Calculated properties

| Compound | Symmetry | Case | Method | Remark | Result | experiment |
|---|---|---|---|---|---|---|
| MgZnSSe | R3m | - | MACE-MPA-0 (machine-learned potential) | - | cell volume per atom 24 Å³/atom | - |
| CsKS | R-3m | - | DFT (PBEsol) | - | electron band mass 0.35 m0 | - |
| γ′-TiCo₃ | - | biaxial ε∥ = -0.75%, (001) plane | AM05+SOC | - | calculated Eg 0.0 eV | - |
| SnPbS₄ | P2₁/c | - | OFR2 | - | cell volume per atom 26 Å³/atom | - |
| SrCaSc₂P₂O₂ | Pm | - | DFT (PBEsol) | - | cell volume per atom 22 Å³/atom | - |
| InGa₃PAs₃ | R3m | ε_[11̄00] = +1%, uniaxial | DFT (PBEsol) | - | lowest optical-branch frequency at the BZ center (negative for an imaginary mode) 40.53 cm⁻¹ | - |
| Mg₂Sc₆C | Fm3̄m | - | r2SCAN meta-GGA | - | density ρ 2.781 g/cc; average nearest-neighbour interatomic distance 2.478 Å; cell parameter a 9.240 Å; mean distance between the carbon site and the 6 closest atoms 2.252 Å | - |
| In3AlSb2As2 | C2 | - | HSEsol+SOC | - | calculated Eg 0.7 eV | - |
| GeSi₄ | I4̄m2 | - | GW (G0W0 from r2SCAN) | - | calculated direct band gap 1.144 eV | - |
| PbBrI | R3̄m | biaxial ε∥ = -1%, (0001) plane | DFT-LDA | - | cell volume per atom 35 Å³/atom | - |
| Fr₅HBr₄ | I4/m | - | r2SCAN+D4 | - | cell volume per atom 48 Å³/atom | - |
| FeS | P4/nmm | ε_[100] = -2%, uniaxial | rVV10 | - | calculated Eg 0.0 eV | unstrained FeS (phase not stated): band gap = 0.1 eV |
| Cd₂Mg₂S₃Se | Pmm2 | - | LMBJ | doubtful | hole effective mass (harmonic mean over directions) 0.969 m0 | - |
| Ti₂Ir | I4/mcm | - | HSE06 hybrid DFT | doubtful: the cell is unstable against strain in DFT | c11 197.6 GPa; c12 228.9 GPa; c13 93.36 GPa; c33 350.7 GPa; c44 59.98 GPa | - |
| Mg2ZnN2 | I4/mmm | +2% uniaxial strain along [100], other dimensions held | r2SCAN meta-GGA | - | calculated direct band gap 0.749 eV | - |
| MnNi2Ga | P4/mmm | - | DFT (PBEsol) | - | calculated Eg 0.0 eV | MnNi2Ga (phase not stated): band gap = 0 eV (metallic, no gap) |